First-principles data

r2SCAN meta-GGA predicts that SrHf4(PO4)6 (R-3) has an isochoric specific heat at 298 K of 0.418 J/(g K). r2SCAN meta-GGA predicts that trigonal NaCaLaH₆ (No. 143) has an isochoric specific heat at 298 K of 0.571 J/(g K). r²SCAN+U+rVV10 predicts that triclinic VO(SeO₃)·H₂O (No. 2) has an isochoric specific heat at 298 K of 0.694 J/(g K). r2SCAN meta-GGA gives monoclinic Ca₅SnS₆ (No. 12) an isochoric specific heat at 298 K of 0.545 J/(g K). r²SCAN+U predicts that rhombohedral CrV₂MoO₆ (No. 146) has an isochoric specific heat at 298 K of 0.536 J/(g K). r²SCAN+U gives orthorhombic Ni₃CoF₈ (No. 21) an isochoric specific heat at 298 K of 0.651 J/(g K). r2SCAN meta-GGA gives tetragonal BeCdSn₂P₄ (No. 82) an isochoric specific heat at 298 K of 0.358 J/(g K). r2SCAN meta-GGA gives K2NaAlF6 (Fm-3m) an isochoric specific heat at 298 K of 0.870 J/(g K).